DFT results

MoReS4 (space group Cc), nanosheet, 1-layer slab by rev-vdW-DF2 => formation energy -0.66 eV/atom
TiO2 (space group P6222) by SevenNet-0 (machine-learned potential) => formation energy -3.05 eV/atom [measured: TiO2 (phase not stated): formation enthalpy = -944.7 kJ/mol (298 K)]
HfTe2 (space group P-3m1) by PET-OMAD-S (machine-learned potential) (remark: doubtful: it includes the strain energy of another functional's geometry) => formation energy -0.83 eV/atom
rock-salt TaC by RPBE => formation energy -0.64 eV/atom [measured: formation enthalpy = -35 kcal/mol (298 K)]
β-quartz SiO2 by PBE+D3 => formation energy -2.74 eV/atom [measured: SiO2 (amorphous, glass): formation enthalpy = -903.49 kJ/mol]
LiMnNbO4 (space group P4322) by DFT (PBE) => formation energy -2.24 eV/atom
NaSr3SbO6 (space group R-3c) by SevenNet-0+D3(BJ) (machine-learned potential) => formation energy -2.52 eV/atom
NbSSe (space group P-3m1), nanosheet, 1-layer slab by PBE+D3(BJ) => formation energy -0.89 eV/atom
zinc-blende GaSb (space group F-43m) by r²SCAN+D4 => formation energy -0.21 eV/atom [measured: formation enthalpy = -41.86 kJ/mol (298 K)]
GaAlO3 (space group R-3) by SevenNet-0 (machine-learned potential) => formation energy -2.45 eV/atom
Pb2Ge2S3Te3 (space group Cm) by optB88-vdW (remark: doubtful: it includes the strain energy of another functional's geometry) => formation energy -0.16 eV/atom
MoSeTe (space group P63mc), nanosheet, 1-layer slab by PET-OMAD-S (machine-learned potential) (remark: doubtful: it includes the strain energy of another functional's geometry) => formation energy -0.43 eV/atom
Ti2SiO6 (space group C2) by DFT (PBEsol) => formation energy -2.98 eV/atom
HfTiGe2O8 (space group I-4m2) by SevenNet-l3i5 (machine-learned potential) => formation energy -2.38 eV/atom
BN (space group P-6m2) by DFT-LDA => formation energy -1.73 eV/atom [measured: BN (hexagonal, P63/mmc): formation enthalpy = -60.7 kcal/mol, or -1.32 eV/atom (298 K, combustion calorimetry)]
RbReN2F2 (space group C2/c) by DFT (PBEsol) => formation energy -1.08 eV/atom
ScVAs2Br2 (space group Pm) by rev-vdW-DF2 (remark: doubtful: it includes the strain energy of another functional's geometry) => formation energy -0.84 eV/atom
Zn2CdSSe2 (space group P1) by r2SCAN meta-GGA => formation energy -0.83 eV/atom
α-SnO (space group P4/nmm), sheet, 1 layer by PBE+D3(BJ) => formation energy -1.22 eV/atom
In3Al2PAs4 (space group Cm) by DFT (PBE) => formation energy -0.34 eV/atom
CuSnO2 (space group P4mm) by DFT-LDA (remark: doubtful: it includes the strain energy of another functional's geometry) => formation energy -0.99 eV/atom
Cd3Mg3S4Se2 (space group P3m1) by DFT-LDA => formation energy -0.97 eV/atom
GeSi4C (space group Imm2) by PET-OMat-S (machine-learned potential) => formation energy 0.28 eV/atom
Cd4Te3Se (space group P-43m) by PBE+D3(BJ) (remark: doubtful: it includes the strain energy of another functional's geometry) => formation energy -0.39 eV/atom